compound	symmetry	system	theory	remark	result
Sn₂Si₃C₂Ge₃ (100)	#119	7.5 Å film	PBEsol	-	mean distance to the nearest neighbour 2.229 Å; distance between the film's outermost nuclei 8.832 Å; shortest distance between two atoms 1.856 Å
ordered GaP₀.₆As₀.₄ (010)	#8	3.9 Å film	HSE06	-	mean distance to the nearest neighbour 2.317 Å; distance between the film's outermost nuclei 2.611 Å; shortest distance between two atoms 2.287 Å
Cu₄Pt₃ (001)	#139	12.1 Å film	r2SCAN	-	mean distance to the nearest neighbour 2.538 Å; distance between the film's outermost nuclei 10.06 Å; shortest distance between two atoms 2.487 Å
SnAgCl₃ (0001)	#148	12.0 Å film	HSE06	-	mean distance to the nearest neighbour 2.650 Å; distance between the film's outermost nuclei 9.039 Å; shortest distance between two atoms 2.588 Å
InGa3PAs3	R3m	(11-20) surface, 6.1 Å film	HSE06	-	mean distance to the nearest neighbour 2.440 Å; distance between the film's outermost nuclei 4.856 Å; shortest distance between two atoms 2.344 Å
Sc₃Te₄ (110)	#12	7.8 Å film	r2SCAN	-	mean distance to the nearest neighbour 2.815 Å; distance between the film's outermost nuclei 6.997 Å; shortest distance between two atoms 2.783 Å
CaRh2GaGe	I4mm	(100) surface, 10.4 Å film	r2SCAN	-	mean distance to the nearest neighbour 2.557 Å; distance between the film's outermost nuclei 8.620 Å; shortest distance between two atoms 2.369 Å
SrCsBr₃ (11-20)	#161	8.4 Å film	PBEsol	-	mean distance to the nearest neighbour 3.044 Å; distance between the film's outermost nuclei 7.165 Å; shortest distance between two atoms 2.883 Å
YCaO₂Cl (010)	#12	7.9 Å film	HSE06	-	mean distance to the nearest neighbour 2.283 Å; distance between the film's outermost nuclei 6.238 Å; shortest distance between two atoms 2.138 Å
Al₄Fe₅W (101)	#123	8.5 Å film	PBEsol	-	mean distance to the nearest neighbour 2.426 Å; distance between the film's outermost nuclei 7.772 Å; shortest distance between two atoms 2.386 Å
NiCoRu₂ (11-20)	#187	3.9 Å film	PBEsol	-	mean distance to the nearest neighbour 2.386 Å; distance between the film's outermost nuclei 2.415 Å; shortest distance between two atoms 2.325 Å
AlAg₂La₈ (110)	#12	4.9 Å film	r2SCAN	-	mean distance to the nearest neighbour 3.205 Å; distance between the film's outermost nuclei 3.168 Å; shortest distance between two atoms 3.096 Å
Fe₃B₄ (010)	#71	5.9 Å film	PBEsol	-	mean distance to the nearest neighbour 1.864 Å; distance between the film's outermost nuclei 4.636 Å; shortest distance between two atoms 1.662 Å
CaLaCuTe3	P21/m	(010) surface, 8.6 Å film	HSE06	-	mean distance to the nearest neighbour 2.813 Å; distance between the film's outermost nuclei 8.112 Å; shortest distance between two atoms 2.524 Å
Cu₂SiS₂Se (010)	#44	22.0 Å film	HSE06	-	mean distance to the nearest neighbour 2.196 Å; distance between the film's outermost nuclei 20.39 Å; shortest distance between two atoms 2.073 Å
SnIn₂ZnSb₄ (100)	#121	6.4 Å film	r2SCAN	-	mean distance to the nearest neighbour 2.778 Å; distance between the film's outermost nuclei 6.763 Å; shortest distance between two atoms 2.720 Å
Ir₄Mn (001)	#87	7.6 Å film	r2SCAN	not the ground state	mean distance to the nearest neighbour 2.624 Å; distance between the film's outermost nuclei 6.074 Å; shortest distance between two atoms 2.607 Å
Ag₂RuSc₃	-	(110)-oriented slab, about 9 Å thick (on the ordered crystal's own axes), with Cd for the outermost Ag	PBEsol	-	mean distance to the nearest neighbour 2.786 Å; height between the outermost atoms 7.069 Å; distance from a replaced site to the nearest atom of the rest of the film 2.939 Å
FeSn	-	(10-11) film, about 8 Å thick, with In for the outermost Sn	PBEsol	-	mean distance to the nearest neighbour 2.542 Å; height between the outermost atoms 8.740 Å; distance from a replaced site to the nearest atom of the rest of the film 2.655 Å
AlPdSr₂ (11-20)	#160	17.4 Å film	r2SCAN	-	mean distance to the nearest neighbour 2.860 Å; distance between the film's outermost nuclei 15.37 Å; shortest distance between two atoms 2.412 Å
WPdP₂ (10-10)	#194	11.8 Å film	r2SCAN	-	mean distance to the nearest neighbour 2.426 Å; distance between the film's outermost nuclei 11.14 Å; shortest distance between two atoms 2.390 Å
Sn₂RuLa₆ (10-10)	#189	21.8 Å film	r2SCAN	-	mean distance to the nearest neighbour 3.138 Å; distance between the film's outermost nuclei 20.78 Å; shortest distance between two atoms 2.835 Å
CsF2	I4/mmm	(001) surface, 17.8 Å film	r2SCAN	-	mean distance to the nearest neighbour 2.248 Å; distance between the film's outermost nuclei 16.41 Å; shortest distance between two atoms 1.991 Å
MoCo3Ni4	I4/mmm	(100) surface, 3.5 Å film	r2SCAN	-	mean distance to the nearest neighbour 2.367 Å; distance between the film's outermost nuclei 1.815 Å; shortest distance between two atoms 2.348 Å
Th₂NBiO (100)	#119	6.1 Å film	PBEsol	-	mean distance to the nearest neighbour 2.433 Å; distance between the film's outermost nuclei 4.051 Å; shortest distance between two atoms 2.212 Å
Ga₃N₂P (110)	#36	10.2 Å film	HSE06	-	mean distance to the nearest neighbour 1.990 Å; distance between the film's outermost nuclei 9.173 Å; shortest distance between two atoms 1.845 Å
ordered PbS₀.₅Se₀.₅ (110)	#141	6.4 Å film	r2SCAN	-	mean distance to the nearest neighbour 2.932 Å; distance between the film's outermost nuclei 4.222 Å; shortest distance between two atoms 2.901 Å
Ba₃GeO (001)	#62	7.4 Å film	HSE06	-	mean distance to the nearest neighbour 2.720 Å; distance between the film's outermost nuclei 6.434 Å; shortest distance between two atoms 2.453 Å
CoRh₂Ru (11-20)	#166	4.0 Å film	PBEsol	-	mean distance to the nearest neighbour 2.441 Å; distance between the film's outermost nuclei 2.474 Å; shortest distance between two atoms 2.215 Å
Al₂AgNi (110)	#123	6.1 Å film	r2SCAN	-	mean distance to the nearest neighbour 2.525 Å; distance between the film's outermost nuclei 4.277 Å; shortest distance between two atoms 2.370 Å
IrFeCaP₂ (100)	#119	7.8 Å film	PBEsol	-	mean distance to the nearest neighbour 2.329 Å; distance between the film's outermost nuclei 6.652 Å
CuAsTe₃ (010)	#36	9.3 Å film	r2SCAN	-	mean distance to the nearest neighbour 2.564 Å; distance between the film's outermost nuclei 8.309 Å; shortest distance between two atoms 2.545 Å